Simulation summary

Q: What does MACE-MPA-0 (machine-learned potential) give for a neutral Co-on-Pt antisite (Co_Pt) in rhombohedral cobalt platinum silicide (CoPtSi₄) (R3̄m) (24-atom simulation cell, with respect to the elemental phases)?
A: The E_form is 0.21 eV.